First-principles data

r²SCAN run on CuAu₄ in C2/m finished: Cu 3d contribution to N(EF) in states per eV per Cu atom = 0.10, Au 5d contribution to N(EF) in states per eV per Au atom = 0.080